First-principles data

1. Mo2Si2Te7 (space group P312, #149): hybrid DFT (HSE06) calculated bandgap energy 1.55 eV
2. KBa4Sr3Bi3Te3 (space group R3, #146): r²SCAN+rVV10 incompressibility 29 GPa